Task: estimate the r2SCAN result for BaIr2SiP (space group I4mm).
Answer: density ρ 9.36 g/cm^3, cohesive energy 5.83 eV per atom and density of states at the Fermi energy 0.34 per eV per atom

Q: What does a fit to the RPA's screening (on r2SCAN's bands) give for AgCdInS₃ (space group No. 160)?
A: The range-separation parameter of the model dielectric function is 1.26 Å⁻¹.

Task: estimate the r2SCAN result for the (1 0 0) surface plane of fcc copper.
Answer: E_surf 1.76 J m-2
In the lab, the (100) surface of Cu (Fm-3m) shows a surface energy of 1.7 J/m² (single crystal, (100) face, 300 K).

Q: What does r2SCAN give for LuCuAs₂ (space group No. 129)?
A: The density ρ is 8.99 g/cm^3, the decomposition energy ΔEd (compound minus competing phases) is 1 meV atom⁻¹, the cohesive energy is 4.33 eV per atom and the density of states at the Fermi energy is 0.18 per eV per atom.

Task: estimate the GW (G₀W₀@r2SCAN) result for AlOCl (aluminum chloride oxide) (space group No. 59).
Answer: calculated electronic band gap 9.17 eV

Task: estimate the r2SCAN result for HgBeGeS₄ (space group No. 82).
Answer: magnetization M 0.00 μB/atom

Q: What does RPBE give for the (0 0 1) surface plane of Pt₃B (space group No. 8)?
A: The RPBE dissociative adsorption energy of CH₄ (adjacent fragments) is 0.94 eV.

Q: What does r2SCAN give for LiNb2CS2 (space group P-3m1)?
A: The density ρ is 5.17 g/cm^3, the cohesive energy is 5.85 eV per atom and the density of states at the Fermi energy is 0.224 per eV per atom.

Q: What does r2SCAN+rVV10 give for the (1 0 0) surface plane of K₂La₆Te₇ (space group No. 225)?
A: The E_surf is 0.49 J m-2.

Q: What does r2SCAN give for the (0001) surface plane of Mg₂NiSi (space group No. 194) (no spin)?
A: The E_surf is 0.77 J m-2.

Q: What does PBE0 give for Li₂GeO₃ (lithium metagermanate) (space group No. 12)?
A: The magnetization M is 0.00 μB/atom.

Task: estimate the r2SCAN+rVV10 result for SrPd₃S₄ (space group No. 223).
Answer: V/N 18.9 Å³ per atom

Q: What does r2SCAN give for the (1 1 2) surface plane of SrNi₂B₂C (space group No. 139) (no spin)?
A: The vacuum work function is 3.51 eV.

Q: What does r2SCAN give for Ru₂B₄H (space group No. 187) (no spin)?
A: The V/N is 8.1 Å³ per atom.

Q: What does r2SCAN+rVV10 give for InAlS3 (space group Pnnm)?
A: The magnetization M is 0.00 μB/atom.

Task: estimate the VASP (PBEsol with hybrid band edges) result for germanium–silicon containing 45% silicon and 10^17.8 gallium atoms/cm³, annealed at 300 °C following growth at 600 °C in a hydrogen ambient of 10^−1 bar (remark: in holes, at the solubility limit).
Answer: doping limit in cm⁻³ (log10) 19.75